{"formula": "Ba2V2O7", "sg": "C2/m, #12", "xc": "DFT-r2SCAN", "mean electronic dielectric constant ε_∞": 3.303, "long-wavelength index of refraction (isotropic average)": 1.817}
{"formula": "Ca5AsP7", "sg": "Cm", "xc": "DFT-r2SCAN", "mean electronic dielectric constant ε_∞": 8.530, "long-wavelength index of refraction (isotropic average)": 2.921}
{"formula": "Ba3HfTi2O9", "sg": "P-3m1, #164", "xc": "DFT-r2SCAN", "mean electronic dielectric constant ε_∞": 5.346, "long-wavelength index of refraction (isotropic average)": 2.312, "extraordinary minus ordinary refractive index": -0.006}
{"formula": "CsRbCaBr4", "sg": "I4mm, #107", "xc": "DFT-PBEsol", "mean electronic dielectric constant ε_∞": 2.846, "long-wavelength index of refraction (isotropic average)": 1.687, "extraordinary minus ordinary refractive index": -0.002}
{"formula": "CsRb2Bi3Te2SSe3", "sg": "Cm", "xc": "DFT-r2SCAN", "mean electronic dielectric constant ε_∞": 8.470, "long-wavelength index of refraction (isotropic average)": 2.910}
{"formula": "K2NaP", "sg": "F-43m, #216", "xc": "DFT-PBEsol", "remark": "doubtful", "mean electronic dielectric constant ε_∞": 6.846, "long-wavelength index of refraction (isotropic average)": 2.616}
{"formula": "BaSrLuAsO6", "sg": "F-43m", "xc": "BLYP", "mean electronic dielectric constant ε_∞": 4.355, "long-wavelength index of refraction (isotropic average)": 2.087, "extraordinary minus ordinary refractive index": 0.000}
{"formula": "CaSnO3", "sg": "C2/m, #12", "xc": "r²SCAN+D3(BJ)", "mean electronic dielectric constant ε_∞": 3.584, "long-wavelength index of refraction (isotropic average)": 1.893}
{"formula": "SrPb3S4", "sg": "R-3m", "xc": "DFT-r2SCAN", "remark": "doubtful", "mean electronic dielectric constant ε_∞": 9.128, "long-wavelength index of refraction (isotropic average)": 3.021}
{"formula": "ZrS2", "sg": "C2/m, #12", "xc": "r²SCAN+D3(BJ)-ATM", "mean electronic dielectric constant ε_∞": 9.205, "long-wavelength index of refraction (isotropic average)": 3.034, "experiment": "ZrS2 (P-3m1): electronic permittivity 9.23 (in the basal plane, infrared reflectivity), refractive index 1.74 (at 589 nm, least principal value)"}
{"formula": "Sr6S5Se", "sg": "C2/m, #12", "xc": "DFT-r2SCAN", "mean electronic dielectric constant ε_∞": 4.344, "long-wavelength index of refraction (isotropic average)": 2.084}
{"formula": "LiGeNO", "sg": "Pmmn, #59", "xc": "DFT (LDA)", "mean electronic dielectric constant ε_∞": 5.146, "long-wavelength index of refraction (isotropic average)": 2.269}
{"formula": "SiGe2", "sg": "C2221, #20", "xc": "DFT-r2SCAN", "mean electronic dielectric constant ε_∞": 22.47, "long-wavelength index of refraction (isotropic average)": 4.740}
{"formula": "BaSrPt2O6", "sg": "Amm2, #38", "xc": "DFT-r2SCAN", "remark": "doubtful", "mean electronic dielectric constant ε_∞": 7.051, "long-wavelength index of refraction (isotropic average)": 2.655}
{"formula": "Na6OTe2", "sg": "Fm-3m, #225", "xc": "DFT-PBEsol", "remark": "doubtful", "mean electronic dielectric constant ε_∞": 5.901, "long-wavelength index of refraction (isotropic average)": 2.429}
{"formula": "Sr2PtH4", "sg": "I4/mmm, #139", "xc": "DFT-PBEsol", "remark": "doubtful", "mean electronic dielectric constant ε_∞": 9.990, "long-wavelength index of refraction (isotropic average)": 3.161}